Simulation summary

The etch step *AlF2 + HF(g) → *AlF2-F + H (on 1 O) (HF splitting its H-F bond) on a-Al2O3 with 7.2 F atoms/nm² (at a site with one Al that starts bonded to F at 1.65, F at 1.72, O at 1.79 and O at 1.82 Å, 1.11 nm² cell) was studied in r²SCAN+rVV10 (remark: one patch of a glass that a learned potential made; one site of one small amorphous model; the surface is metastable, as it has a lower form; charges from the smooth valence density), where its partial charge (Bader) on the reacting aluminum at the transition state equals 2.52 e, its partial charge (Bader) on the reacting oxygen at the transition state equals -1.59 e, its partial charge (Bader) on the reacting fluorine at the transition state equals -0.80 e and its partial charge (Bader) on the reacting hydrogen at the transition state equals 0.70 e.